Simulation summary

When BaSrZrTiO$_{6}$ (Pmm2) is calculated with DFT (PBEsol), the formation energy per atom is -3.31 eV atom⁻¹. We ran DFT (PBEsol) on Ba$_{3}$SrNb$_{2}$O$_{9}$ (P$\bar{3}$m1) (uniaxial strain ε = -2% along [0001]) and found that its energy relative to the unstrained structure is 1.496 meV per atom and its stress along the uniaxial loading direction (positive for tension) is -1.405 GPa.